Simulation summary

VN in P-6m2, Ta migration by the vacancy mechanism, on V's site, paired with a vacancy of V / optB86b-vdW on r2SCAN geometries (remark: not checked against measurements; activation energies built on it missed their lab check) / migration energy in the (001) plane: 3.15 eV / upper bound on the migration barrier for three-dimensional diffusion: 3.74 eV / peak energy of the highest impurity–vacancy exchange step, measured from the most strongly bound impurity–vacancy pair: 3.15 eV
TaN in P-62m, Rh migration by the vacancy mechanism, on Ta's site, paired with a vacancy of Ta / r2SCAN (remark: not checked against measurements; activation energies built on it missed their lab check) / migration energy along [001]: 3.46 eV / upper bound on the migration barrier within the (001) plane: 4.32 eV / upper bound on the migration barrier for three-dimensional diffusion: 4.55 eV / peak energy of the highest impurity–vacancy exchange step, measured from the most strongly bound impurity–vacancy pair: 0.95 eV